β-carborundum by RPBE => relative total energy (R3m phase taken as zero) 0.45 meV atom⁻¹